DFT results

Calculations on ZnSeO3 [C2/m] with HSE06 hybrid DFT yield a calculated bandgap in the monolayer limit of 5.51 eV.

With r²SCAN+rVV10 with HSE06 band edges, we obtain for a cadmium vacancy in Ag2 Cd1 S3 Se1 Sn1 [Cm] (remark: further charges may be stable) an E(-2/0) - E_VBM of 0.48 eV and an E_CBM - E(-2/0) of 0.64 eV.

Calculations on the (101) surface of La6SnBi [P4/mmm] (ending in half a plane of LaBi over 2 La) with r2SCAN meta-GGA yield a surface energy of 0.8 J m-2.

Calculations on Cl on O's site in NaVO2F2 [P21] (site 2a at 0.22 0.04 0.56) with DD-RSH-CAM (remark: further charges may be stable) yield an E(0/+1) - E_VBM of 2.40 eV and an E_CBM - E(0/+1) of 3.82 eV.

With r²SCAN with HSE06 band edges, we obtain for interstitial Cu in MgCN2 [P63/mmc] (remark: further charges may be stable) a FWHM at 300 K of the luminescence from hole capture by a centre of charge -1 of 0.81 eV.

With r2SCAN meta-GGA, we obtain for the (111) Al3 Fe1 surface [P42/mnm] (Al-terminated, with 2 Al beneath) a work function Φ of 4.5 eV.

With HSE06 hybrid DFT, we obtain for a pair made of a carbon self-interstitial and a silicon-on-carbon antisite defect in 4H-SiC (remark: Si_C–C_i(+4) has rearranged away from the named sites; Si_C–C_i(+4) may not be converged) a pair binding energy (energy cost of separating the pair) for (Si_{C}–C_{i})^+4 formed from Si_{C}^+1 + C_{i}^+2 + h⁺ of 5.28 eV.

With r²SCAN+rVV10, we obtain for Hf1 Se1 Te1 [P3m1] an exfoliation energy per unit area of 19.0 meV Å⁻², an energy per atom required to isolate a layer from the bulk of 82 meV atom⁻¹ and a vacuum potential jump across the isolated layer of 0.03 eV.

Calculations on O migration by the vacancy mechanism in MgHfO3 [R3c] (charge: -2, path: the easiest) with HSE06 on a learned potential's paths yield an E_m of 0.90 eV.

Calculations on hydrogen at an interstitial site in O6 Pb1 Ti2 [C2/m] with HSE06 hybrid DFT yield an E(0/+1) - E_VBM of 2.22 eV and an E_CBM - E(0/+1) of 0.00 eV.

With r²SCAN+rVV10, we obtain for C20H12CuN2O4 [P21/c] an interlayer distance in the bulk crystal of 5.47 Å and a nearest atom-pair distance across the interlayer gap of 2.10 Å.

Calculations on a magnesium vacancy in B6 Ba2 Mg1 O12 [R-3] with r²SCAN with HSE06 band edges yield an E(+1/+2) - E_VBM of 0.62 eV, an E_CBM - E(+1/+2) of 6.57 eV, an E(-2/-1) - E_VBM of 2.36 eV and an E_CBM - E(-2/-1) of 4.84 eV.

Calculations on a random solid solution of Sn(Se0.9445Te0.0555)2 [P-3m1] with r²SCAN+rVV10 yield a mixing enthalpy ΔH_mix of 4.1 meV atom⁻¹, an Ω (regular solution model) of 0.117 eV per shared site, a density ρ of 5.84 g cm⁻³ and a relative volume deviation from Vegard's law of 0.4 %.

Calculations on Ca on Ga's site next to a vacancy of Ga in wurtzite GaN [P63mc] with r2SCAN meta-GGA (remark: Ca_Ga–v_Ga(-4) may not be converged; Ca_Ga–v_Ga can rearrange into a lower defect) yield an E(-4/-3) - E_VBM of 2.26 eV.

With r2SCAN meta-GGA, we obtain for the (10-11) Cu1 Ge1 P1 S1 surface [R3m] (S-terminated, with Ge beneath) a work function Φ of 5.2 eV.

With HSE06 hybrid DFT, we obtain for the (001) ordered Sb2Se2.25S0.75 surface [P-1] (terminated by 2 Se, with 2 Sb and 2 Se beneath, from the bulk band edges) a conduction band minimum below the vacuum level of 4.0 eV.